formula & case & method & remark & peak energy of the O K-edge absorption (5th of 5 peaks) [eV] \\
\hline
reduced-density amorphous InGaZnO$_{4}$ (ρ = 5.53 g cm⁻³) & O atom (neighbours Ga at 1.88 Å (which has 4 O), In at 2.01 Å (4 O), Zn at 2.05 Å (4 O)), quenched structure 7, no defects, broadening of 1 eV, energy axis shifted so the ZnO peak matches experiment & LAK with a full core hole on r²SCAN geometries & such values missed their lab check; a learned potential made the glass & 544.5 \\
amorphous In-Zn oxide (In:Zn = 1:5) & O atom (neighbours Zn at 1.93 Å (which has 4 O), Zn at 2.04 Å (4 O), Zn at 2.07 Å (4 O), In at 2.18 Å (5 O)), defect-free, quenched sample 3, 1 eV broadening, energy scale calibrated to ZnO's measured peak & LAK with a full core hole on r²SCAN geometries & such values missed their lab check; a learned potential made the glass & 546.0 \\
a-In–Ga–Zn–O with cation ratio In:Ga:Zn = 2:3:1 & O atom (neighbours Ga at 1.87 Å (which has 4 O), In at 2.20 Å (6 O), Zn at 2.22 Å (5 O), In at 2.24 Å (6 O)), quenched structure 7, no defects, broadening of 1 eV, energy axis shifted so the ZnO peak matches experiment & LAK with a full core hole on r²SCAN geometries & such values missed their lab check; a learned potential made the glass & 545.2 \\
amorphous In-Ga oxide (In:Ga = 1:2) & O atom (neighbours Ga at 1.81 Å (which has 4 O), In at 2.08 Å (5 O), In at 2.26 Å (5 O); 2.54 Å from the defect) at an O vacancy (charge 0; the missing O was bonded to 2 In and 1 Ga; nearest metals Ga at 1.5 Å, In at 1.8 Å, In at 2.3 Å, Ga at 3.4 Å and Ga at 3.4 Å), 1 eV broadening, energy scale calibrated to ZnO's measured peak & r²SCAN with half a core hole & such values missed their lab check; a learned potential made the glass & 542.5 \\